{"formula": "Ru(0001) slab with H adatoms in threefold fcc sites at full monolayer coverage", "case": "N atom (in C12H33HfN4, which has no bond to the surface; bonded to H, 2 C and Hf) of reacted Hf(NEtMe)4 (turned into C12H33HfN4 (with H from the slab, with no bond to the surface)), coverage 0.63 × 10¹⁴ cm⁻²", "xc": "r2SCAN on r2SCAN+rVV10 geometries", "remark": "other products may be lower; the hole is probably overscreened in this small cell", "Bader charge of N with the core hole (hole charge included) [e]": -1.24, "screening electrons gained by the adsorbate with the core hole (Bader count, which overstates charge transfer)": 0.38}
{"formula": "aqueous reaction Si(OH)F2-NHSiH3 + F⁻ + NH4⁺ (Si–N cleavage, silicon nitride cluster model)", "case": "associative route in 1 M pre-associated etchant with 3 extra explicit solvent waters", "xc": "PBE0-D3(BJ)/SMD//B3LYP-D4", "remark": "this method missed its lab check", "Gibbs free energy of the reactant complex relative to the separated reactants at 25 °C [kJ/mol]": 9.7, "free energy of the Si–F bond-forming transition state TS1 relative to the isolated reactants at 25 °C [kJ/mol]": 25.3, "free-energy difference at 25 °C (first intermediate, an adduct, minus separated reactants) [kJ/mol]": -11.0, "relative Gibbs energy of TS2 (2 H transfers, 25 °C, separated reactants = 0) [kJ/mol]": 28.0, "Gibbs free energy change from the separated reactants to the second intermediate, an adduct, at 25 °C [kJ/mol]": 12.9, "ΔG(separated reactants → adduct IM3) at 25 °C [kJ/mol]": 18.3}
{"formula": "amorphous-phase Ga2O3", "case": "O atom (bonded to 3 Ga; 3.30 Å from the defect) at interstitial H (charge -1; as a hydroxyl; nearest metals Ga at 2.3 Å, Ga at 2.5 Å, Ga at 2.7 Å, Ga at 2.8 Å and Ga at 3.0 Å)", "xc": "HSE06 on r2SCAN geometries", "remark": "such values missed their lab check; a learned potential made the glass; metals trap two of the electrons; includes a lasting rearrangement of the glass", "oxygen-17 quadrupolar coupling C_Q [MHz]": 5.17}
{"formula": "reaction Ir(C2H4)2(acac)* → Ir(C2H4)(acac)* + C2H4* on Ir(211) precovered with 2.2 B per nm²", "case": "1.82 nm² cell, acac: acetylacetonate", "xc": "optB88-vdW//rev-vdW-DF2", "remark": "the same calculation in rev-vdW-DF2 missed its lab check on clean surfaces' barriers; DFT didn't follow the whole path; the clean surface's value is doubtful", "change in transition-state energy from the clean surface, with both energies relative to the gas [eV]": 0.08}
{"formula": "diamond cubic Si", "case": "Pt substitutional next to a Li interstitial defect, net magnetization 1 μB (q = 0), 2 μB (q = -1)", "xc": "r2SCAN", "remark": "the spin is unsure; the carrier changes its orbital on the way; such barriers missed their lab check, and real ones can be far lower", "classical barrier for electron capture at charge state 0 (configuration-coordinate diagram) [eV]": 0.00, "ΔE_b for e⁻ capture (Marcus), initial charge state 0 [eV]": 0.00, "E_b (Marcus), hole capture, q = -1 [eV]": 1.13}
{"formula": "SiH2I2 adsorbed on Si-terminated NiSi2(111) precovered with 15.6 Ni per nm²", "case": "1.15 nm² cell", "xc": "rev-vdW-DF2", "remark": "an adsorbed state may be short-lived; it may split as it lands", "minimum bond length from adsorbed-species iodine to surface nickel [angstrom]": 2.59, "minimum bond length from adsorbed-species silicon to surface nickel [angstrom]": 2.26, "d_min(Si_ads-Si_surf) [angstrom]": 2.73, "minimum bond length from adsorbed-species hydrogen to surface nickel [angstrom]": 1.54, "max. I-Si bond length (adsorbate) [angstrom]": 2.71, "max. Si-H bond length (adsorbate) [angstrom]": 1.77}
{"formula": "amorphous In-Ga-Zn-O (In:Ga:Zn = 3:2:1)", "case": "In atom (bonded to 5 O; to 6 O without the defect; 3.79 Å from the defect) at an O vacancy holding two H (charge 0; as two H on metals; the missing O was bonded to 2 In and 2 Ga; nearest metals Ga at 1.6 Å, Ga at 1.9 Å, In at 2.9 Å, In at 3.4 Å and In at 3.5 Å)", "xc": "HSE06 on r2SCAN geometries", "remark": "such values missed their lab check, which had only other elements; a learned potential made the glass; includes a lasting rearrangement of the glass", "¹¹⁵In NMR quadrupolar coupling parameter C_Q [MHz]": 272}
{"formula": "pristine (0001) facet of α-phase Al2O3", "case": "Ta atom (bonded to 4 N, and to O of the surface) of intact adsorbed Ta(NtBu)(NEt2)3, coverage 0.73 × 10¹⁴ cm⁻²", "xc": "HSE06 ΔSCF on r2SCAN+rVV10 geometries", "remark": "not checked against measurements; partly dissociated, with a bond stretched by over 18%; less sure for a transition metal in a compound", "core-level Ta 4f7/2 binding-energy shift (relative to Ta bonded to 4 N in gaseous Ta(NtBu)(NEt2)3) [eV]": 1.24}
{"formula": "amorphous SiO2 surface carrying 4.1 × 10¹⁴ OH/cm²", "case": "band of the Mo-Cl stretch of Cl bonded to Mo (one mode per cell) at the reacting site after the step O-H* + (O)2MoCl3* → (O)3MoCl2* + HCl (earlier: MoCl5 binds at O-H and loses Cl as HCl, then the grafted group loses Cl as HCl to another O-H), slab model with a cell area of 1.5 nm²", "xc": "PBEsol", "remark": "such values missed their lab check in r2SCAN+rVV10; one small patch, and a learned potential made the glass; the product may have lower forms; less sure, as it couples to atoms that were held", "harmonic vibrational wavenumber ν̃ [cm-1]": 429}
{"formula": "N4Si3", "case": "primary knock-on silicon atom, β-Si3N4 structure, bonded to 4 N, 182-atom cell at 0 K", "xc": "r2SCAN molecular dynamics", "remark": "not checked against measurements", "average displacement threshold energy for creating any lasting defect, over 6 random directions [eV]": 62.8, "E_d,min for any persistent damage (lowest of 12 recoil directions) [eV]": 21.6, "⟨E_d⟩ (Frenkel pair, not necessarily of the recoiling atom), 6 random directions [eV]": 62.8, "minimum E_d for Frenkel-pair formation over 12 recoil directions, any atom displaced [eV]": 21.6}
{"formula": "Si3Ti5", "sg": "P63/mcm, No. 193", "case": "diffusion of interstitial Nb", "xc": "optB86b-vdW on r2SCAN geometries", "remark": "not checked against measurements", "E_m along [001] [eV]": 0.78, "migration barrier in all three dimensions [eV]": 3.26, "solution energy at the highest saddle point, relative to bulk Nb [eV]": 3.46, "energy cost of the true interstitial over the most stable form, where it replaces a host atom on its site [eV]": 0.20, "migration barrier for purely interstitial diffusion, without occupying a host lattice site [eV]": 0.58}
{"formula": "reaction NbI5* + H* -> NbI4* + HI* on silicon-terminated NbSi2(10-12) precovered with 9.8 H/nm²", "case": "periodic surface cell of 1.53 square nanometres", "xc": "rev-vdW-DF2", "remark": "this method missed its lab check on clean surfaces' barriers; the barrier may be too high, as the path starts above the reactants' lowest state; the surface itself rearranges; the layer rearranges into a higher form than its reference, and a lower one may exist", "change in transition-state energy from the clean surface, with both energies relative to the gas [eV]": 1.79}
{"formula": "single W adatom on Cu(111) with Mg in a quarter of its top layer", "xc": "r2SCAN+rVV10", "remark": "functionals disagree on its spin; the added element's arrangement is assumed", "adatom–Cu bond length (shortest) at the lowest-barrier diffusion transition state [angstrom]": 2.36, "height h at the TS of the most favorable hop, above the top atom of the clean surface [angstrom]": 1.41, "Bader charge at the transition state for the most favourable hop [e]": -0.33, "magnitude of the adatom's Hirshfeld spin moment at the transition state of the lowest-barrier hop [Bohr magnetons]": 3.90}
{"formula": "the reaction Rh(acac)(cod)* + O* → Rh(cyclo[CH2CH2CHCHCH2CHCHCH])(acac)* + OH* on Rh(111) precovered with 7.6 O per nm²", "case": "1.57 nm² cell, acac: acetylacetonate, cod: 1,5-cyclooctadiene", "xc": "harmonic transition-state theory on RPBE//rev-vdW-DF2", "remark": "the layer rearranges into a higher form than its reference, and a lower one may exist; the layer has a lower arrangement that the search missed; the search may have missed a lower arrangement of the layer; may be too fast, as any rise to the separated fragments isn't counted", "log₁₀(k_1/s⁻¹), forward step, per site with θ = 1 for each adsorbed reactant, T = 200 °C": -8.8, "log₁₀(k_1/s⁻¹), forward step, per site with θ = 1 for each adsorbed reactant, T = 300 °C": -5.2, "log₁₀(k_1/s⁻¹), forward step, per site with θ = 1 for each adsorbed reactant, T = 400 °C": -2.6}
{"formula": "fluorinated monoclinic ZrO2(-111), with 18.0 F per nm²", "case": "ligand transfer F* + AlCl(CH3)2 → CH3* + AlFCl(CH3), which hands CH3 to a top Zr atom (originally bonded to 5 F and 3 O; already with 2 CH3 in place of as many F), 1.33 nm² cell", "xc": "r2SCAN+rVV10", "remark": "a surface atom is also pulled from its site; the starting surface has a lower form; the surface is metastable, as it has a lower form", "length of the C–Zr bond formed in the reaction, in the product geometry [angstrom]": 2.19}
{"formula": "AlPt", "sg": "P213, No. 198", "case": "self-supporting film (orientation (100), thickness 1.22 nm), 10 atomic layers, both surfaces ending in Al/Pt, truncated 0.92 Å above the next Al/Pt layer, ordered top-side O adsorbate layer, 4.2 × 10¹⁴ atoms/cm²", "xc": "RPBE on rescaled r2SCAN geometries", "DOS(E_F) normalised by the number of atoms in the conductor [states/(eV atom)]": 0.239}
{"formula": "interstitial O near the Al2O3–GaAs(001) interface (Ga-terminated GaAs)", "case": "0.5 Å into the GaAs from interface 2, the lower cation-terminated (001) face of GaAs against Al2O3, bonded to 1 As + 1 Ga at charge 0, bonded to 1 Al + 2 Ga at charge -2", "xc": "HSE06", "remark": "one site in one model; a metastable level; its depth differs with its charge; this method missed its lab check; includes rebonding", "E_T,vert(-1→-2) − E_V(GaAs) [eV]": 1.05, "relaxation energy after the vertical transition from charge -1 to -2 [eV]": 0.74, "mass-weighted structural difference between the equilibrium geometries in charge states -1 and -2 [amu^½ Å]": 7.9}
{"formula": "bare zinc-blende ZnS(110)", "case": "etch step CH3Cl(g) → CH3 (on 1 S) + Cl (on 1 Zn) (CH3Cl breaking its C-Cl bond), 1.22 nm² cell", "xc": "HSE06-D3(BJ)//r2SCAN+rVV10", "remark": "not checked against measurements", "ΔE‡ relative to the adsorbed state [eV]": 1.11, "transition state energy with respect to the separated reactants [eV]": 0.51, "reverse activation energy [eV]": 1.15, "highest overall barrier between any state and a later state on the energy profile [eV]": 1.11}
{"formula": "single Zr adatom at a type-A step edge (square microfacet) of Pd(111)", "xc": "transition-state theory on PBEsol", "remark": "the same calculation in r2SCAN+rVV10 missed its lab check on barriers; the adatom is metastable, as it's lower once it enters or rearranges the surface; only a scale, as the barrier is under 3 kT", "Γ_hop per path on the terrace at 250 °C [s⁻¹]": 3.5e+11, "Γ_hop per path on the terrace at 400 °C [s⁻¹]": 5.6e+11}
{"formula": "GaN(10-10) with one NH2 adsorbed at each top-layer Ga site and one H at each top-layer N site", "case": "C atom (in CO; bonded to O, and to N and Ga of the surface) of reacted CO (turned into CH2NO (with NH2 from the slab, on Ga)), coverage 1.01 × 10¹⁴ cm⁻²", "xc": "r2SCAN+rVV10", "remark": "other products may be lower", "r(C-O) [angstrom]": 1.23, "carbon–nitrogen bond distance to the surface [angstrom]": 1.37, "carbon–gallium bond distance to the surface [angstrom]": 2.03, "vertical position with respect to the top non-H surface atom prior to adsorption [angstrom]": 0.3}
{"formula": "polar orthorhombic HfO2", "sg": "Pca21, No. 29", "case": "substitutional Ta on the Hf site next to a H interstitial defect, charge -1, spin 1/2, about C1 symmetry, nucleus: O with 2 Hf at 2.05 to 2.11 Å, 1 Ta at 2.06 Å and 1 H at 2.28 Å, 2.06 Å from the atom with the most spin", "xc": "HSE06", "remark": "the electron may be partly the host's own", "oxygen-17 hyperfine interaction tensor eigenvalue closest to zero [MHz]": 3.69, "¹⁷O principal hyperfine coupling constant (middle by magnitude) [MHz]": 4.80, "largest-magnitude principal value of the ¹⁷O hyperfine tensor [MHz]": -14.1, "A_iso^core(¹⁷O) [MHz]": 3.33}
{"formula": "neutral Ta–O bond hydrolysis in TaO(OH)2–OTaO(OH)2 (Ta2O5 cluster model) in water", "case": "1 further explicit water, in pure water, hydrolysis", "xc": "r2SCAN-D4/SMD//B3LYP-D4", "remark": "this method missed its lab check; rough, as its top isn't a saddle; the metal has fewer neighbors than in many solids, so may react far more easily than its film; the metal may hold too few waters; ωB97M-V's barriers on metals are below measured ones; forms with a further bridge, which can be much lower, were left out", "Gibbs free energy barrier at 25 °C (largest rise from the reactants or any preceding minimum) [kJ/mol]": 54.3, "lg(k/s⁻¹) per bond from Eyring theory in pure H2O at 25 °C": 3.3}
{"formula": "InP", "sg": "F-43m, No. 216", "case": "Sn substituting for In at the In core of a 90° Shockley partial, Burgers vector 1/6⟨112⟩, line along ⟨110⟩, glide plane (111), core structure: glide set, with the double-period reconstruction, one defect per 16.7 Å of line", "xc": "dielectric-dependent r2SCAN hybrid on r2SCAN geometries", "remark": "the same calculation in r2SCAN missed its lab check in Si; includes the potential of a charged line, which depends on the cell", "defect–dislocation interaction energy at defect charge q = +1, with attraction counted as positive [eV]": 0.86}
{"formula": "GeCl2···SiCl3 pre-reaction complex for gas-phase abstraction leading to GeCl + SiCl4", "case": "in the doublet electronic state", "xc": "PW6B95-D3(BJ)//ωB97X-D3(BJ)", "remark": "not checked against measurements", "enthalpy change from the free reactants at 298 K [kJ/mol]": -99.8}
{"formula": "reaction Al(N(CH3)2)(Cp)* → Al(Cp)* + N(CH3)2* on Al/Cu-terminated θ-CuAl2(101)", "xc": "harmonic transition-state theory on r2SCAN+rVV10//rev-vdW-DF2", "remark": "the same calculation in rev-vdW-DF2 missed its lab check on barriers", "log10(k_f/s⁻¹) at 200 °C": 9.0, "log10(k_f/s⁻¹) at 300 °C": 9.7, "log10(k_f/s⁻¹) at 400 °C": 10.2, "log₁₀(k_−1/s⁻¹), reverse step, per site with θ = 1 for each reacting adsorbate, T = 300 °C": 9.9}
{"formula": "Nb(CF3)Cl3 + Cl⁺ + 2e⁻ channel in the electron ionization of gas-phase Nb(CF3)Cl4", "xc": "r2SCAN-D4//ωB97X-D3(BJ)", "remark": "not checked against measurements", "thermochemical threshold E_th(0 K) [eV]": 16.36}
{"formula": "clean diamond C(100)(2×1), symmetric-dimer reconstruction", "case": "C atom (in C8H23HfN4; bonded to 3 H and N; one of 7 alike) of reacted Hf(NMe2)4 (split into C8H23HfN4 (on C) and H (on C)), coverage 0.99 × 10¹⁴ cm⁻²", "xc": "r2SCAN+rVV10", "remark": "other products may be lower", "r(C-H) [angstrom]": 1.10, "r(C-N) [angstrom]": 1.45, "vertical position with respect to the top non-H surface atom prior to adsorption [angstrom]": 4.9}
{"formula": "HF-assisted hydrolysis of the Si–N bond in the silicon nitride cluster model Si(NHSiH3)2F-NHSiH3 in aqueous solution", "case": "plus 3 explicit H2O, etchant conc. 1 M, proceeding associatively", "xc": "r2SCAN-D4/SMD//B3LYP-D4", "remark": "this method missed its lab check; another of the molecules may react from a side branch more easily; ωB97M-V's Si-N barriers are far below those from measured etch rates", "Gibbs free energy barrier at 25 °C (largest rise from the reactants or any preceding minimum) [kJ/mol]": 48.6, "log10 of the pseudo-first-order Eyring rate constant per bond in s⁻¹ at 25 °C and 1 mol/L etchant": 4.3}
{"formula": "aqueous conversion of [NbO(C2H3O2)(C2H4O2)(OH)2(H2O)] (distorted octahedral, singlet, ligand bound by 2 carboxyl O, protonated at carboxyl O) to [NbO(C2H3O2)(C2H4O2)(OH)2] (octahedral, singlet, ligand bound by 3 carboxyl O, protonated at carboxyl O)", "case": "balanced by liquid water; ligand, in any protonation state: acetate", "xc": "LC-ωPBE-D3(BJ)/SMD//B3LYP-D4 with no outer waters", "remark": "not checked against measurements", "standard Gibbs energy change at 25 °C [kJ/mol]": 1.9}
{"formula": "antipolar Pbca-HfO2 with 9.38% of the host cations replaced by scandium and 9.38% by vanadium", "case": "fully relaxed Hf26Sc3V3O64 supercell, one special quasi-random structure", "xc": "r2SCAN+rVV10", "remark": "not checked against measurements", "pseudocubic short-axis length [angstrom]": 4.950, "length of the middle pseudocubic axis [angstrom]": 5.021, "long-axis lattice parameter of the pseudocubic cell [angstrom]": 5.186}
{"formula": "amorphous Ga-Zn mixed oxide with a molar Ga-to-Zn ratio of 5:1", "case": "O atom (bonded to 3 Ga; 3.99 Å from the defect) at interstitial H (charge -1; as a hydroxyl; nearest metals Ga at 2.3 Å, Ga at 2.3 Å, Zn at 3.0 Å, Ga at 3.0 Å and Ga at 3.1 Å)", "xc": "HSE06 on r2SCAN geometries", "remark": "such values missed their lab check; a learned potential made the glass; the structure isn't a minimum in HSE06; metals trap two of the electrons", "oxygen-17 quadrupolar coupling C_Q [MHz]": 4.20}
{"formula": "the aqueous cleavage of the Sc-O bond of Sc(OH)F(H2O)-OSc(OH)2(H2O) (a cluster model of Sc2O3) by water", "case": "3 further explicit waters, in pure water, hydrolysis", "xc": "ωB97M-V/C-PCM//B3LYP-D4", "remark": "this method missed its lab check; the metal has fewer neighbors than in many solids, so may react far more easily than its film; the metal may hold too few waters; ωB97M-V's barriers on metals are below measured ones; forms with a further bridge, which can be much lower, were left out", "Gibbs free energy barrier at 25 °C (largest rise from the reactants or any preceding minimum) [kJ/mol]": 41.6, "lg(k/s⁻¹) per bond from Eyring theory in pure H2O at 25 °C": 5.5}